{"formula": "one N atom on free-standing monolayer h-BN with a four-atom hole (one N and its three neighbours) whose 6 rim atoms are replaced by O", "case": "where it lands", "xc": "rev-vdW-DF2 on r2SCAN+rVV10 geometries", "net spin magnetic moment μs [μ_B]": 3}
{"formula": "amorphous Al2O3 with 7.2 OH per nm²", "case": "surface Al atom (bonded to 5 O, and to O of the adsorbate; 1.9 Å below the adsorbate-free surface's top heavy atom) beside intact adsorbed Hf(OEt)4, coverage 0.45 per nm²", "xc": "HSE06 ΔSCF on r2SCAN+rVV10 geometries", "remark": "its lab check passed, but had no case like this; one small patch, and a learned potential made the glass; the surface is metastable, as it has a lower form; its calibration, in a metal, may not carry over; a bond of the surface opens", "Al 2p3/2 binding energy (referenced to the vacuum level of the adsorbate-free surface, calibrated to one measured line) [eV]": 79.34}
{"formula": "GaF3(01-12), fivefold site", "case": "ligand transfer F* + SiCl2(CH3)2 → Cl* + SiFCl(CH3)2, which hands Cl to a top Ga atom (originally bonded to 5 F), 2.01 nm² cell", "xc": "HSE06-D3(BJ)//r2SCAN+rVV10", "remark": "not checked against measurements; the ligand ends on another atom", "ΔE (most strongly bound state found → separated products) [eV]": 1.25}
{"formula": "Ge_3≡Ge• with added OH near the interface of HfO2 on Ge(001)", "case": "0.4 Å into the Ge from interface 1, the upper (001) face of Ge against HfO2", "xc": "HISS", "remark": "one site in one model; the site was built around H, so may be tight; a lower structure may be missing; the passivant also bonds to other atoms; includes a wider rearrangement of the stack; not checked against measurements", "passivation reaction energy (negative = exothermic) with O2 and H2 molecules as reservoirs, EF at mid-gap of Ge [eV]": -3.06, "reaction energy for passivation by H2O with release of 1/2 H2 (EF at Ge mid-gap, negative = exothermic) [eV]": -0.30}
{"formula": "perovskite SrZrO3 with 2 La for Sr and 1 Sr vacancy in 8 formula units", "case": "lowest arrangement found, stress-free, space group Pm", "xc": "r2SCAN+rVV10", "remark": "not checked against measurements", "oxygen character of the valence-band-edge states": 0.96, "fractional contribution of zirconium to the conduction band edge": 0.79, "fractional contribution of lanthanum to the conduction band edge": 0.07, "fractional contribution of oxygen to the conduction band edge": 0.07, "fractional contribution of strontium to the conduction band edge": 0.06}
{"formula": "reaction of the HF2⁻ ion with Ge(GeH3)(SiH3)2-H (a cluster model of SiGe) in water that breaks the Ge-H bond", "case": "3 further explicit waters, etchant at 1 mol/L, direct path with no adduct", "xc": "B3LYP-D4/C-PCM", "remark": "this method missed its lab check; ωB97M-V's barriers for Ge and SiGe are far above those from measured etch rates", "Gibbs energy change at 25 °C on going from the structure at the foot of the ωB97M-V barrier to the one at its top [kJ mol⁻¹]": 140.6}
{"formula": "Ge-Si oxidation in GeH(SiH3)(OH)-SiH3 (cluster model for SiGe) by peroxyethanoic acid with added HF, aqueous", "case": "3 further explicit waters, etchant at 1 mol/L, its parts already together, multistep oxidation", "xc": "PBE0-D3(BJ)/SMD//B3LYP-D4", "remark": "this method missed its lab check; the change with temperature is unreliable; ωB97M-V's barriers for Ge and SiGe are far above those from measured etch rates", "log10 of the Eyring rate constant per bond (s⁻¹) at 80 °C and 1 M preassociated etchant": 1.4}
{"formula": "amorphous In-Ga-Zn oxide (In:Ga:Zn = 1:4:1)", "case": "O atom (bonded to 1 In and 2 Ga; 3.46 Å from the defect) at an O vacancy holding one H (charge -1; as H on metal; the missing O was bonded to 2 Ga and 1 Zn; nearest metals Ga at 1.3 Å, Ga at 1.7 Å, Zn at 2.1 Å, Ga at 3.0 Å and Ga at 3.5 Å)", "xc": "LAK on r2SCAN geometries", "remark": "such values missed their lab check; a learned potential made the glass; metals trap two of the electrons, and in HSE06 such forms are almost never as stable as charge +1", "nuclear quadrupole coupling constant C_Q of ¹⁷O [MHz]": 4.99}
{"formula": "β-gallium sesquioxide", "sg": "C2/m", "case": "(Li_Ga + Zr_Ga) complex, charge -1, on the Ga site with 6 O at 1.94 to 2.07 Å", "xc": "DFT (r2SCAN)", "remark": "such values missed their lab check", "O 1s XPS binding energy shift from the pristine host (initial-state approximation, one atom 1.4 Å away from the defect center) [eV]": -0.65, "O 1s XPS binding energy shift from the pristine host (initial-state approximation, one atom 1.6 Å away from the defect center) [eV]": -0.78, "O 1s XPS binding energy shift from the pristine host (initial-state approximation, one atom 2.4 Å away from the defect center) [eV]": -1.22, "O 1s XPS binding energy shift from the pristine host (initial-state approximation, one atom 2.5 Å away from the defect center) [eV]": -1.05, "O 1s XPS binding energy shift from the pristine host (initial-state approximation, one atom 2.6 Å away from the defect center) [eV]": -0.09, "O 1s XPS binding energy shift from the pristine host (initial-state approximation, one atom 2.7 Å away from the defect center) [eV]": -0.37}
{"formula": "dissociation of adsorbed Mo(cyclo[CCHCHCHCHCH])(CO)3 into Mo(CO)3* and cyclo[CCHCHCHCHCH]* on Mo(110)", "xc": "harmonic transition-state theory on rev-vdW-DF2", "remark": "this method missed its lab check on barriers; an adsorbate's ring lies on the surface, and has nearly left its metal", "log10 of the forward rate constant in s⁻¹ at 200 °C": 7.5, "log10 of the forward rate constant in s⁻¹ at 300 °C": 8.3, "log10 of the forward rate constant in s⁻¹ at 400 °C": 8.8}
{"formula": "sublimation 1/2 Ga2(CH2SiMe3)4(dmae)2(s) → GaC12H32NOSi2(g) (CH2SiMe3 has SMILES C[Si](C)(C)[CH2-])", "case": "molecular crystal, space group C2/c, 2 formula units per primitive cell, hypothetical packing copied from the In analogue", "xc": "PBE0-D4//rev-vdW-DF2", "remark": "the same calculation in rev-vdW-DF2 missed its lab check on differences between like compounds", "static sublimation energy without vibrational contributions [kJ mol⁻¹]": 117.4, "enthalpy of sublimation at 298 K, estimated as the static sublimation energy minus 2RT [kJ mol⁻¹]": 112.4}
{"formula": "a shorted capacitor of polar (Pca21) ZrO2 (001) between Mo(110) electrodes", "case": "8 cation planes thick, bcc Mo strained to fit the film, abrupt single-domain model, polarization counted from cubic fluorite, with 1/2 O removed for each outermost cation at its top interface, polarized toward the top interface", "xc": "PBEsol with a finer k-mesh on r2SCAN+rVV10 geometries", "remark": "not checked against measurements; includes any change in the interface's reconstruction", "ΔE vs. stoichiometric interface (ref. O2, 0 K, no correction) [eV per O removed]": 4.36}
{"formula": "m-zirconium(IV) oxide", "case": "point defect Au_Zr, net spin 0 μB at charge +1 and 1 μB at charge 0", "xc": "HISS", "remark": "one charge is never the lowest (negative U); the host also self-traps holes; such values missed their lab check", "vertical photoionization energy for hole emission from charge state +1 [eV]": 5.06}
{"formula": "Si–O bond cleavage in Si(OSiH3)(OH)2-OSiH3 (a cluster model of SiO2) by HF2⁻ in aqueous solution", "case": "2 further explicit waters, etchant at 1 mol/L, associative path", "xc": "ωB97M-V/C-PCM//B3LYP-D4", "remark": "this method missed its lab check", "largest free energy barrier at 25 °C measured from the reactants or any preceding minimum [kJ mol⁻¹]": 44.0, "log10 of the Eyring rate constant per bond (s⁻¹) at 25 °C and 1 M etchant": 5.1}
{"formula": "aluminium nitride", "case": "(Ga_Al + O_N) complex, charge -1, C1 but nearly Cs symmetry, atom: the defect's O, with 3 Al as neighbours", "xc": "RPBE at r2SCAN's lattice", "highest single-atom vibrational wavenumber with all other atoms frozen [cm-1]": 652}
{"formula": "6-cation-layer rutile (P42/mnm) TiO2(110) slab in vacuum", "case": "2×1 cell, bare, doped with 2 Y for Ti and 1 O vacancy per 38 Å² cell, dopants in the second cation layer", "xc": "r2SCAN+rVV10", "remark": "not checked against measurements", "solution energy (taking up bixbyite Y2O3 and giving off rutile TiO2) [eV per Y]": 0.665, "doping-induced change in the vacuum level difference (dopant-side surface minus opposite surface) [eV]": 0.24}
{"formula": "an O vacancy with added 2 F near the interface of monoclinic HfO2(001) on amorphous SiO2", "case": "0.6 Å into the amorphous SiO2 from interface 1", "xc": "HISS", "remark": "one site in one model; not checked against measurements", "binding energy (positive if bound) relative to 2 free F atoms (Fermi level at mid-gap of monoclinic HfO2) [eV]": 8.20, "binding energy (positive if bound) relative to 2 free F atoms (Fermi level at the CBM of monoclinic HfO2) [eV]": 11.84}
{"formula": "rutile titanium(IV) oxide", "sg": "P42/mnm", "case": "point defect Co_Ti, charge -1, spin 2, about D2h symmetry, nucleus: Co with 6 O at 1.97 to 2.01 Å, part of the defect and with the most spin", "xc": "PBEsol on HSE06 geometries", "remark": "not checked against measurements; the ground state is unsure", "CQ(⁵⁹Co) [MHz]": 177}
{"formula": "θ_O = 0.5 ML on W(110), threefold hollow sites, (2×1)", "case": "band of the rock of CH3 bonded to N (the highest in wavenumber of 3 such; one mode per cell) at the reacting site after the step SiMe3(NMe2) → SiMe3* + NMe2*, 1.1 nm² cell", "xc": "rev-vdW-DF2", "remark": "such values missed their lab check in r2SCAN+rVV10; the product may have lower forms", "harmonic normal-mode frequency [cm-1]": 1167}
{"formula": "hydrogenated amorphous silicon carbonitride (SiCN:H) with 21% H (modelled as Si46N32C26H28)", "case": "reaction Si-N + H2 → Si-H + H-N of one molecule with one Si-N bond, at one 1.74 Å bond picked as typical, with the attacked Si bonded to 2 N and 2 C, and the leaving N to 3 Si at angles of 90° and 129° to the bond", "xc": "rev-vdW-DF2 on r2SCAN+rVV10 geometries", "remark": "the same calculation in r2SCAN+rVV10 missed its lab check on reaction energies; the glass is a bond-switching model; other bonds change too; this glass's gap and easiest reactions may be those of defects; the attacked bond doesn't fully break", "net reaction energy E_rxn (reference: molecule in vacuum and empty glass matrix, negative values favorable) [eV]": 1.63}
{"formula": "Si0.5Ge0.5(100)-(2×1):H (one H per dimer atom)", "case": "etch step (*Ge)(*Si)GeF2 + HF(g) → (*Ge)GeF3 + *SiH (HF breaking the Ge-Si back bond; once the site has reacted with 1 HF), at the Ge that starts bonded to F at 1.75, F at 1.77, Si at 2.39 and Ge at 2.43 Å, whose 2.39 Å bond breaks, 1.22 nm² cell", "xc": "RPBE//r2SCAN+rVV10", "remark": "not checked against measurements; one random arrangement of the alloy", "pre-reaction adsorption energy (negative = favorable) [eV]": -0.06, "ΔE (separated reactants → product) [eV]": 0.09}
{"formula": "hydroxyl-terminated MgO(111) (bridging OH, 13.1 nm⁻²)", "case": "band of the rock of CH3 bonded to N (the highest in wavenumber of 3 such; 3 modes per cell) at the reacting site after the step O-H* + Hf(NMe2)4 → O-Hf(NMe2)3* + HNMe2, 0.9 nm² cell", "xc": "r2SCAN+rVV10", "remark": "not checked against measurements; the product may have lower forms", "IR intensity per cell from the dynamic dipole normal to the surface [km/mol]": 12}
{"formula": "fluorinated hexagonal La2O3(0001) model with F, restructured, after 3.3 O per nm² were each replaced by 2 F", "case": "1.20 nm² cell", "xc": "rev-vdW-DF2//r2SCAN+rVV10", "remark": "a rebuilt layer, which a real surface needn't reach; the slab may be too thin", "change in vacuum level on surface modification, aligned to the potential in the slab interior [eV]": 0.37}
{"formula": "Ru growth on Ru(10-11) by thermal ALD, half-cycle A: Ru(dmbd)(CO)3, half-cycle B: N2H4", "case": "doses: 10 Pa for 2 s then 100 Pa for 10 s, with 5 s purges, dmbd: 2,3-dimethylbutadiene", "xc": "a mean-field microkinetic model on optB88-vdW//rev-vdW-DF2 (worse than guessing on published processes)", "remark": "this model missed its lab check; the precursor already loosens a ligand as it lands; the model has no sink for the precursor's carbon, so any that stays limits growth; no growth of Ru, with solid C favoured; that may be false, as this functional puts deposition too far uphill", "net GPC (Ru, 100 °C) [atoms/nm²]": 0.00, "net GPC (Ru, 200 °C) [atoms/nm²]": 0.00, "net GPC (Ru, 300 °C) [atoms/nm²]": 0.00}